Computed values

Li2IrSi3 (space group P63/mmc), 193Ir Mössbauer spectrum by r²SCAN → electric quadrupole splitting at the iridium nucleus -2.17 mm/s, zz component of the Ir electric-field-gradient tensor in its principal axis system -14.1 ×10²¹ V/m², asymmetry parameter η of the Ir EFG tensor 0.00
NaW2O5(AsO4) (space group P212121), As vacancy by HSE → (+/0) thermodynamic transition level above the valence band edge 1.09 eV, (+/0) thermodynamic transition level below the conduction band edge 2.13 eV, (0/-) thermodynamic transition level above the valence band edge 1.70 eV, (0/-) thermodynamic transition level below the conduction band edge 1.52 eV
Sn2AlLa5 (space group I4/mcm) by r²SCAN → zz component of the Al electric-field-gradient tensor in its principal axis system -0.17 ×10²¹ V/m², asymmetry parameter η of the Al EFG tensor 0.00, unsigned quadrupole coupling constant (QCC) of Al 0.614 MHz, highest nuclear quadrupole resonance frequency of aluminum 0.184 MHz
CuSrSeF (space group P4/nmm), oxygen substituting for fluorine (OF), optimal growth conditions for forming the defect by r²SCAN with HSE06 band edges → ΔEf(q = 0) with the Fermi energy at the VBM 0.58 eV, ΔEf(q = -1) with the Fermi energy at the VBM 0.69 eV
Ni6MnW (space group P4/mmm) by r²SCAN + spin-orbit coupling → local orbital moment on Mn for spin quantisation along the c axis 0.019 μ_B, orbital moment of Mn for a-axis magnetisation 0.017 μ_B
AuMn2Ti3 (space group P4/mmm) by r²SCAN → zz component of the Au electric-field-gradient tensor in its principal axis system -16.2 ×10²¹ V/m², asymmetry parameter η of the Au EFG tensor 0.00
Al0.0625Ga0.9375P0.6875Sb0.3125/AlAs on GaAs(001) by HSE06 + spin-orbit coupling (remark: the electron barrier from the first layer into the second and hole barrier from the first layer into the second missed their lab checks) → Ec(AlAs) - Ec(Al0.0625Ga0.9375P0.6875Sb0.3125) -0.307 eV
BeHgSe2 (space group P-4m2) by r²SCAN → zz component of the Hg electric-field-gradient tensor in its principal axis system -15.7 ×10²¹ V/m², asymmetry parameter η of the Hg EFG tensor 0.00, unsigned quadrupole coupling constant (QCC) of Hg 147 MHz, highest nuclear quadrupole resonance frequency of mercury 73.3 MHz
Gd3Au3Bi4 (space group I-43d) by r²SCAN+rVV10 → unsigned quadrupole coupling constant (QCC) of Au 1.63 MHz, highest nuclear quadrupole resonance frequency of gold 0.835 MHz
Pt7Pd2Ca2Sr (space group R-3m), neutral strontium-site vacancy (VSr), under strontium-rich conditions by r²SCAN (remark: ends as Ca on Sr's site beside a vacancy of Ca) → formation enthalpy 3.73 eV
Pt5Fe2Mn (space group Cmmm) by r²SCAN + spin-orbit coupling → μ_orb of Mn (spins ∥ b) 0.036 μ_B, μ_orb of Fe (spins ∥ b) 0.048 μ_B, local orbital moment on Mn for spin quantisation along the c axis 0.039 μ_B, local orbital moment on Fe for spin quantisation along the c axis 0.041 μ_B
U2PtCu3Si4 (space group P-4m2) by r²SCAN → zz component of the Pt electric-field-gradient tensor in its principal axis system -13.4 ×10²¹ V/m², asymmetry parameter η of the Pt EFG tensor 0.00
CsPO2F2 (space group Pnma), holes by r²SCAN + spin-orbit coupling (remark: The holes are so heavy that they may hop rather than move in bands, which the calculation assumes) → (S²σ/τ)_max at T = 300 K 3.5 ×10¹⁰ W/(m K² s), (S²σ/τ)_max at T = 600 K 2.7 ×10¹⁰ W/(m K² s), (S²σ/τ)_max at T = 900 K 2.2 ×10¹⁰ W/(m K² s)
AlGaBaS4 (space group P4/nbm), holes in the valence band by HSE06 + spin-orbit coupling → thermopower at 900 K for a doping level of 1e+18 cm⁻³ 737 uV/K, thermopower at 900 K for a doping level of 1e+19 cm⁻³ 539 uV/K, thermopower at 900 K for a doping level of 1e+20 cm⁻³ 342 uV/K, thermopower at 900 K for a doping level of 1e+21 cm⁻³ 154 uV/K
Ni4Co3Zr2 (space group Fmmm) by r²SCAN + spin-orbit coupling → magnetocrystalline anisotropy constant 1.01 MJ/m³, E_MCA 0.24 meV per magnetic atom, μ₀H_K 5.7 T, magnetic hardness parameter κ 2.54, theoretical limit of the magnetic energy product (BH)_max 39 kJ/m³
Co4PrB4 (space group P42/n) by r²SCAN → density of electronic states at εF 0.23 per eV per atom